First-principles data

Q: What does optB88-vdW//r2SCAN+rVV10 give for the reaction Hf(MeCp)2Me2 → Hf(MeCp)Me2* + MeCp* (Hf(MeCp)2Me2 = dimethylbis(methylcyclopentadienyl)hafnium) at a full inhibitor layer of bis(dimethylamino)dimethylsilane (bound by SiMe2(NMe2)2 → SiC4H12N* + C2H6N*; 1.3 per nm²) on pristine W(110) (supercell area of 1.48 nm²) (remark: not checked against measurements; from a constrained structure, not a true saddle; the inhibitors move aside, over an unknown barrier)?
A: The saddle-point energy relative to the isolated reactants is 4.42 eV and the Ea from the adsorbed state is 5.25 eV.

Task: estimate the transition-state theory on optB88-vdW//r2SCAN+rVV10 result for the reaction RuCp2 → Ru(C5H5)* + C5H5* (opening one of the surface's Si-O bonds; RuCp2 = bis(cyclopentadienyl)ruthenium) on α-cristobalite SiO2(101) with 4.9 Cl per nm² (1.63 nm² cell, gas at 10 Pa) (remark: r2SCAN+rVV10 missed its lab check on sticking probabilities; other bonds change too; with estimated vibrations).
Answer: log10(k/s⁻¹) from the adsorbed state at 250 °C -43.0

Task: estimate the transition-state theory on optB88-vdW//r2SCAN+rVV10 result for MoO2Cl2 adsorbed on a full inhibitor layer of aniline (bound by aniline + OH* → C6H6N* + H2O; 3.6 per nm²), less one molecule per cell, on (0001) surface of wurtzite CoO bearing 5.7 bridging OH groups per square nanometre, representing cobalt native oxide (supercell area of 1.40 nm²) (remark: not checked against measurements; this method nearly closes the oxide's gap; with estimated vibrations).
Answer: Arrhenius E_des for intact molecular desorption at 400 °C 2.11 eV, 250 °C rate constant for desorption as the intact molecule, as log10(k/s⁻¹) -2.6, 400 °C rate constant for desorption as the intact molecule, as log10(k/s⁻¹) 1.9 and 550 °C rate constant for desorption as the intact molecule, as log10(k/s⁻¹) 4.8

Q: What does rev-vdW-DF2//r2SCAN+rVV10 give for the reaction C4H11OSi* → CH2* + C3H9OSi* at a full inhibitor layer of methoxytrimethylsilane (bound by SiMe3(OMe) → SiC4H11O* + ½ H2; 2.5 per nm²) on pristine Ru(0001) (supercell area of 1.57 nm²) (remark: r2SCAN+rVV10 missed its lab check on layers' densities and losses; some of the layer's molecules broke further as it was packed; the products may lie far above their lowest places)?
A: The reaction energy to the adsorbed products is -0.47 eV.

Q: What does transition-state theory on r2SCAN+rVV10 give for the reaction Ru(EtCp)2 → Ru(EtCp)* + EtCp* (Ru(EtCp)2 = bis(ethylcyclopentadienyl)ruthenium) on bare Cu(110) (1.08 nm² cell, gas at 10 Pa) (remark: this method missed its lab check on sticking probabilities; crowded by its periodic images; the saddle covers only part of the step; with estimated vibrations)?
A: The log10 of the net turnover frequency in s⁻¹ at 150 °C, neglecting competing reactions is 0.9, the log10 of the net turnover frequency in s⁻¹ at 250 °C, neglecting competing reactions is 2.2, the log10 of the net turnover frequency in s⁻¹ at 350 °C, neglecting competing reactions is 1.8 and the log10 of the net turnover frequency in s⁻¹ at 450 °C, neglecting competing reactions is 1.4.

Q: What does transition-state theory on HSE06-D3(BJ)//r2SCAN+rVV10 give for the reaction [C8H17O3P]H* + HfCp(NMe2)3 → [C8H17O3P]Hf(C5H5)(NMe2)2* + HNMe2 (HfCp(NMe2)3 = (cyclopentadienyl)tris(dimethylamido)hafnium) at a full inhibitor layer of octylphosphonic acid (bound by OctPO3H2 + NH2* → PC8H18O3* + NH3; 4.3 per nm²), less one molecule per cell, on amorphous Si3N4 with 4.3 NH2 and 4.3 NH per nm² (1.16 nm² cell, gas at 10 Pa) (remark: not checked against measurements; its edge-sharing tetrahedra may be unusually reactive; one patch of a glass that a learned potential made; the reference layer relaxed to a lower form; the slab has a lower form; with estimated vibrations)?
A: The log10 of the net turnover frequency in s⁻¹ at 150 °C, neglecting competing reactions is -21.5, the log10 of the net turnover frequency in s⁻¹ at 250 °C, neglecting competing reactions is -18.6 and the log10 of the net turnover frequency in s⁻¹ at 350 °C, neglecting competing reactions is -16.6.

Q: What does r2SCAN+rVV10 give for the reaction O-H* + ZrCl4 → O-ZrCl3* + HCl at a full inhibitor layer of butanethiol (bound by BuSH + OH* → C4H9S* + H2O; 3.3 per nm²), less one molecule per cell, on amorphous HfO2 surface bearing 6.7 OH groups per nm² (supercell area of 1.19 nm²) (remark: an unconfirmed saddle; one patch of a glass that a learned potential made)?
A: The QTAIM charge of the reacting O atom at the transition state is -1.25 e, the QTAIM charge of the reacting H atom at the transition state is 0.48 e, the QTAIM charge of the reacting Zr atom at the transition state is 2.44 e and the QTAIM charge of the reacting Cl atom at the transition state is -0.58 e.

Q: What does transition-state theory on r2SCAN+rVV10 give for the reaction [C6H6N]* + Mo(CO)6 → [C6H6N]Mo(CO)5* + CO at a full inhibitor layer of aniline (bound by aniline → C6H6N* + ½ H2; 4.5 per nm²), less one molecule per cell, on bare TiN(100) (1.78 nm² cell, gas at 10 Pa) (remark: not checked against measurements; its electronic state is in doubt; with estimated vibrations)?
A: The Arrhenius activation energy of the reaction from the adsorbed state at 250 °C is 1.41 eV, the log10 of the frequency factor for reaction of the adsorbed molecule in s⁻¹ at 250 °C is 9.8 and the log10(k/s⁻¹) from the adsorbed state at 250 °C is -3.8.